Computed values

ZnV₄S₈(100) [F4̄3m, no. 216] was studied in r2SCAN, where its ionization energy equals 5.87 eV.
Within r2SCAN, the (011) surface of Y3BO3N2 [Pmmm] is found to have an ionization energy of 5.07 eV.
BiGaCl₆(010) [Cm, no. 8] was studied in r2SCAN+rVV10, where its ionization energy equals 8.09 eV.
CsKNaSb(0001) [P3̄m1, no. 164] was studied in r2SCAN, where its ionization energy equals 1.59 eV.
V₃Se₄(112̄0) [P6₃/m, no. 176] was studied in r2SCAN, where its ionization energy equals 5.34 eV.
The (001) surface of Cs2AuBi [Cmcm] was studied in r2SCAN, where its ionization energy equals 1.49 eV.
wurtzite BP(101̄0) [P6₃mc, no. 186] was studied in r2SCAN, where its ionization energy equals 5.05 eV.
SrSnSe₂(110) [P4/mmm, no. 123] was studied in r2SCAN+rVV10, where its ionization energy equals 3.68 eV.
Within r2SCAN, NaRuO₃(120) [Pnma, no. 62] is found to have an ionization energy of 5.37 eV.
Within r2SCAN, Ge₂ClF₃(100) [P2₁3, no. 198] is found to have an ionization energy of 6.87 eV.
CsAgBr₂(010) [Cmcm, no. 63] was studied in r2SCAN, where its ionization energy equals 4.95 eV.
KTl₂ScF₆(100) [Fm3̄m, no. 225] was studied in r2SCAN, where its ionization energy equals 7.10 eV.
Within r2SCAN, Be₂₃Si₅N₂₂(010) [Pmm2, no. 25] is found to have an ionization energy of 5.69 eV.
Ca₃TbAlTi₃O₁₂(010) [Pc, no. 7] was studied in r2SCAN (remark: 4f levels left out), where its ionization energy equals 6.34 eV.
MgSb₂S₄(001) [C2/m, no. 12] was studied in r2SCAN+rVV10, where its ionization energy equals 5.64 eV.
Bi₂Sb₂TeSe₅(001) [P1̄, no. 2] was studied in r2SCAN+rVV10, where its ionization energy equals 5.71 eV.